## ScAl<sub>5</sub>N<sub>5</sub> (space group #156)
DFT (r2SCAN) results
modulus of rigidity: 120 GPa
elastic modulus (E): 294 GPa

## BaLaAlSiO6 (space group F-43m)
DFT (r2SCAN) results
B<sub>0</sub>: 209 GPa

## Ca2PdO4 (space group Pbam)
DFT (r2SCAN) results
E<sub>f</sub>: -2.14 eV per atom

## La2Lu5Pd4 (space group I4/mmm)
DFT (r2SCAN) results
V/N: 23.9 Å³ per atom